DFT results

gold aluminum gallium selenide Au3Al2GaSe6 (C2/m) by DFT-HSE06 (remark: doubtful: it includes the strain energy of another functional's geometry) => formation energy referenced to the R-3m phases of AuAlSe2 and AuGaSe2 1.033 meV per atom